compound & symmetry & functional & remark & energy per atom referenced to the Imm2-ordered phase with 50% unlike pairs [meV/atom] \\
\hline
Ta₂NbN₃ & #187 & r2SCAN meta-GGA & doubtful: it includes the strain energy of another functional's geometry & -0.282 \\